PBEsol gives neutral helium in an interstitial position in Mn₃Zn₂Ga₂ (space group C2/m, #12) (relative to the pure elements, supercell of 28 atoms) an E_form of 3.51 eV.
r²SCAN predicts that a neutral palladium vacancy in Hf₄PdCu (space group P4/mmm, #123) (relative to the pure elements, supercell of 54 atoms) has an E_form of 2.25 eV.
PET-MAD-S 1.6 (machine-learned potential) predicts that a neutral sulfur vacancy (site 1 of 4) in NbMoS₂Se₂ (space group Pm, #6) (relative to the pure elements, supercell of 24 atoms) (remark: doubtful: it includes the strain energy of another functional's geometry) has an E_form of 3.35 eV.
LDA predicts that a neutral Ba vacancy in BaNi3Zn2 (space group P6/mmm) (36-atom cell, from the pure elements) (remark: doubtful: it includes the strain energy of another functional's geometry) has an E_form of 2.85 eV.
r2SCAN+D3(BJ) predicts that neutral antisite mercury on the tellurium sublattice in HgTeSe₂ (space group C2/m, #12) (relative to the pure elements, supercell of 36 atoms) has an E_form of -0.19 eV.
vdW-DF-cx gives a neutral nickel vacancy in TiNi₂Si₆ (space group P3̄m1, #164) (relative to the pure elements, supercell of 36 atoms) (remark: doubtful: it includes the strain energy of another functional's geometry) an E_form of 2.00 eV.
r2SCAN+D3(BJ) gives neutral antisite zirconium on the hafnium sublattice (site 2 of 4) in Hf₄ZrSSe₉ (space group P3m1, #156) (relative to the pure elements, supercell of 45 atoms) an E_form of -0.07 eV.
MACE-MPA-0 (machine-learned potential) gives the neutral scandium self-interstitial in Sc₃InO₂ (space group Pmmn, #59) (relative to the pure elements, supercell of 24 atoms) an E_form of 3.49 eV.
HSE06 gives a neutral nickel vacancy in Mo₇Ni (space group Im3̄m, #229) (Mo-rich limit, 32-atom supercell) (remark: doubtful: it includes the strain energy of another functional's geometry) an E_form of 3.68 eV.
r2SCAN+rVV10 predicts that a neutral hafnium vacancy in HfCo₂P₂ (space group P3̄m1, #164) (relative to the pure elements, supercell of 30 atoms) has an E_form of 3.61 eV.
r²SCAN gives a neutral palladium vacancy in Mg₄RhPd₂Ag (space group R3̄m, #166) (relative to the pure elements, supercell of 32 atoms) an E_form of 1.67 eV.
MACE-MPA-0 (machine-learned potential) predicts that neutral antisite zinc on the cadmium sublattice in CdZn₅S₆ (space group Cm, #8) (relative to the pure elements, supercell of 48 atoms) has an E_form of -0.42 eV.